HSE06 ΔSCF on r²SCAN geometries run on amorphous InGaZnO4 with a low mass density of 5.24 g cm⁻³, metal with a share of the trapped electrons at an O vacancy (charge 0) (remark: not checked against measurements; a learned potential made the glass; some sites include a lasting rearrangement of the glass) finished: mean shift in In 3d core-electron binding energy (ΔCEBE) across 19 sites where the atom is indium, measured from that element's average in the defect-free film = -0.12 eV, lower end of the range of In 3d binding-energy shifts ΔE_b at 19 In sites (zero at the In mean of the film without defects) = -0.79 eV, In 3d core-level shift (CLS) from the mean In 3d BE of the defect-free film, maximum across the 19 sites that are In = 0.80 eV, 1σ width of the In 3d core-level shift (CLS) distribution for the 19 sites where that species is In = 0.41 eV, ΔE_B(In 3d) relative to the In average in the defect-free film (mean of the 9 sites coordinated to 3 O) = -0.08 eV, ΔE_B(In 3d) relative to the In average in the defect-free film (mean of the 9 sites coordinated to 4 O) = -0.26 eV
r²SCAN ΔSCF run on In2O3 in the amorphous state, In atom (neighbours O at 2.04, 2.11, 2.11, 2.14 and 2.17 Å; nearest metal In at 3.10 Å; 2.07 Å from the defect) at an O vacancy (charge +2; the missing O was bonded to 3 In; nearest metals In at 2.1 Å, In at 2.1 Å, In at 2.3 Å, In at 3.5 Å and In at 3.6 Å) (remark: not checked against measurements; a learned potential made the glass; includes a lasting rearrangement of the glass; without the cell's charged background, about 0.2 eV higher per unit of positive charge) finished: E_B(In 3d) − ⟨E_B(In 3d, defect-free film)⟩ = -0.17 eV